First-principles data

Crystal, Case, Method, Remark, Result
amorphous In-Zn oxide (In:Zn = 2:1), "O atom (neighbours Zn at 1.93 Å (which has 4 O), Zn at 2.01 Å (4 O), In at 2.19 Å (6 O), In at 2.34 Å (6 O); 2.45 Å from the defect) at interstitial H (charge 0; as H on metal; nearest metals Zn at 1.7 Å, Zn at 2.4 Å, In at 2.8 Å, In at 3.1 Å and Zn at 3.2 Å)", HSE06 on r2SCAN geometries, a learned potential made the glass; the structure isn't a minimum in HSE06; this form is never the stable one in HSE06, s-projected atomic spin population (PAW sphere) 0.005 electrons; p-electron spin moment of the atom within its PAW sphere 0.067 electrons
a-InGaZnO4 (cooling rate 270 K/ps), "In atom (neighbours O at 2.10, 2.16, 2.22, 2.23, 2.24 and 2.27 Å; nearest metal Zn at 3.09 Å; 5.0 Å from the defect) at an O vacancy (charge +1; the missing O was bonded to 2 In, 1 Ga and 1 Zn; nearest metals Ga at 1.9 Å, Zn at 2.0 Å, In at 2.2 Å, In at 2.3 Å and In at 3.7 Å)", HSE06 on r2SCAN geometries, a learned potential made the glass; it may ionize in a larger cell; this form is never the stable one in HSE06, s-projected atomic spin population (PAW sphere) 0.009 electrons; p-electron spin moment of the atom within its PAW sphere 0.003 electrons; on-site d spin population (PAW sphere) 0.001 electrons
Ga2O3 with an amorphous structure, "Ga atom (neighbours O at 1.81, 1.87 and 1.89 Å; H at 1.61 Å; nearest metal Ga at 3.16 Å; 1.61 Å from the defect) at an O vacancy holding one H (charge 0; as H on metal; the missing O was bonded to 3 Ga; nearest metals Ga at 1.8 Å, Ga at 1.9 Å, Ga at 2.1 Å, Ga at 3.1 Å and Ga at 3.3 Å)", LAK on r2SCAN geometries, a learned potential made the glass; this form is never the stable one in HSE06, s-projected atomic spin population (PAW sphere) 0.043 electrons; p-electron spin moment of the atom within its PAW sphere 0.051 electrons; on-site d spin population (PAW sphere) 0.006 electrons
amorphous In-Ga-Zn oxide (In:Ga:Zn = 3:2:1), "Ga atom (neighbours O at 1.84, 1.86, 1.88 and 1.91 Å; H at 1.91 Å; nearest metal Zn at 2.87 Å; 1.91 Å from the defect) at interstitial H (charge 0; as H on metal; nearest metals Ga at 1.9 Å, In at 2.4 Å, In at 2.5 Å, In at 2.6 Å and Ga at 2.9 Å)", LAK on r2SCAN geometries, a learned potential made the glass; this form is never the stable one in HSE06, s-projected atomic spin population (PAW sphere) -0.011 electrons; p-electron spin moment of the atom within its PAW sphere -0.010 electrons; on-site d spin population (PAW sphere) 0.020 electrons
amorphous In-Ga-Zn oxide (In:Ga:Zn = 2:3:1), "Zn atom (neighbours O at 1.85, 1.96 and 2.06 Å; nearest metal Zn at 2.57 Å; 1.89 Å from the defect) with the most spin in its sphere at an O vacancy (charge +1; the missing O was bonded to 1 In, 1 Ga and 2 Zn; nearest metals Zn at 1.9 Å, Zn at 1.9 Å, Ga at 2.0 Å, In at 2.4 Å and In at 3.3 Å)", HSE06 on r2SCAN geometries, a learned potential made the glass; the structure isn't a minimum in HSE06; this form is never the stable one in HSE06, s-projected atomic spin population (PAW sphere) 0.063 electrons; p-electron spin moment of the atom within its PAW sphere 0.066 electrons; on-site d spin population (PAW sphere) 0.007 electrons
amorphous phase of In-Ga-Zn-O with 1:3:2 cation stoichiometry, "O atom (neighbours Ga at 1.92 Å (which has 4 O), Zn at 2.00 Å (4 O), In at 2.17 Å (4 O), Zn at 2.19 Å (4 O); 3.05 Å from the defect) at an O vacancy (charge +1; the missing O was bonded to 2 In and 1 Ga; nearest metals In at 1.6 Å, In at 2.3 Å, Ga at 2.8 Å, Zn at 3.3 Å and Ga at 3.4 Å)", LAK on r2SCAN geometries, a learned potential made the glass; this form is never the stable one in HSE06, s-projected atomic spin population (PAW sphere) 0.004 electrons; p-electron spin moment of the atom within its PAW sphere 0.033 electrons
amorphous phase of In-Ga-Zn-O with 1:1:4 cation stoichiometry, "H atom (neighbours Zn at 1.64 Å (which has 3 O), Zn at 1.73 Å (4 O); nearest O at 2.68 and 2.73 Å) at an O vacancy holding one H (charge 0; as H on metal; the missing O was bonded to 4 Zn; nearest metals Zn at 1.5 Å, Zn at 2.3 Å, Zn at 2.9 Å, Zn at 3.1 Å and Zn at 3.2 Å)", r2SCAN, a learned potential made the glass; it may ionize in a larger cell; this form is never the stable one in HSE06, s-projected atomic spin population (PAW sphere) 0.006 electrons
amorphous phase of In-Ga-Zn-O with 5:1:6 cation stoichiometry, "In atom (neighbours O at 2.12, 2.17, 2.18, 2.18, 2.24 and 2.24 Å; nearest metal Zn at 2.88 Å; 3.36 Å from the defect) at interstitial H (charge 0; as H on metal; nearest metals Zn at 1.7 Å, In at 2.5 Å, Zn at 3.1 Å, In at 3.1 Å and In at 3.3 Å)", LAK on r2SCAN geometries, a learned potential made the glass; the structure isn't a minimum in HSE06; this form is never the stable one in HSE06, s-projected atomic spin population (PAW sphere) -0.002 electrons; p-electron spin moment of the atom within its PAW sphere -0.002 electrons; on-site d spin population (PAW sphere) 0.000 electrons
In2O3 with an amorphous structure, "O atom (neighbours In at 2.06 Å (which has 5 O), In at 2.09 Å (5 O), In at 2.13 Å (6 O); 2.43 Å from the defect) at an O vacancy (charge +1; the missing O was bonded to 4 In; nearest metals In at 1.9 Å, In at 2.2 Å, In at 2.3 Å, In at 2.6 Å and In at 3.6 Å)", r2SCAN, a learned potential made the glass; it may ionize in a larger cell; this form is never the stable one in HSE06, s-projected atomic spin population (PAW sphere) 0.004 electrons; p-electron spin moment of the atom within its PAW sphere 0.027 electrons
amorphous In-Ga oxide (In:Ga = 1:2), "Ga atom (neighbours O at 1.82, 1.87, 1.90 and 1.90 Å; nearest metal Ga at 2.99 Å; 5.39 Å from the defect) at an O vacancy holding one H (charge 0; as H on metal; the missing O was bonded to 1 In and 3 Ga; nearest metals Ga at 2.1 Å, In at 2.1 Å, Ga at 2.3 Å, Ga at 2.4 Å and Ga at 3.3 Å)", r2SCAN, a learned potential made the glass; this form is never the stable one in HSE06, s-projected atomic spin population (PAW sphere) 0.004 electrons; p-electron spin moment of the atom within its PAW sphere 0.004 electrons; on-site d spin population (PAW sphere) 0.001 electrons
amorphous Ga-Zn mixed oxide with a molar Ga-to-Zn ratio of 1:1, "Zn atom (neighbours O at 1.95, 1.97, 1.98 and 2.00 Å; nearest metal Zn at 2.72 Å; 4.87 Å from the defect) at an O vacancy holding one H (charge 0; as H on metal; the missing O was bonded to 2 Ga and 2 Zn; nearest metals Ga at 1.8 Å, Ga at 1.8 Å, Zn at 2.3 Å, Zn at 2.3 Å and Zn at 3.5 Å)", HSE06 on r2SCAN geometries, a learned potential made the glass; this form is never the stable one in HSE06, s-projected atomic spin population (PAW sphere) 0.004 electrons; p-electron spin moment of the atom within its PAW sphere 0.003 electrons; on-site d spin population (PAW sphere) 0.001 electrons
amorphous phase of In-Ga-Zn-O with 2:1:1 cation stoichiometry, "Ga atom (neighbours O at 1.87, 1.92, 1.96 and 2.07 Å; nearest metal Zn at 2.94 Å; 1.86 Å from the defect) with the most spin in its sphere at an O vacancy (charge +1; the missing O was bonded to 1 In, 2 Ga and 1 Zn; nearest metals Ga at 1.8 Å, Ga at 1.9 Å, In at 2.2 Å, Zn at 2.2 Å and In at 3.7 Å)", HSE06 on r2SCAN geometries, a learned potential made the glass; this form is never the stable one in HSE06, s-projected atomic spin population (PAW sphere) 0.033 electrons; p-electron spin moment of the atom within its PAW sphere 0.048 electrons; on-site d spin population (PAW sphere) 0.012 electrons